[r²SCAN] CoSi₂ (space group Fm3̄m), decohesion at a (111) layer of iridium atoms substituting for cobalt, CaF2-type structure, Ir areal density 2.05 nm⁻² or 1 per 4 in-plane primitive cells, neutral supercell, cut between layers spaced 1.53 Å, Si outermost on both faces (remark: not checked against measurements): change in the relaxed work of separation per Ir atom (its segregation energy from the crystal to the new surface, negative if it embrittles) = -0.46 eV, relative change in the relaxed work of separation (from the pure crystal's) = -4.5 %, relaxed work of separation (both faces together) = 3.21 J/m²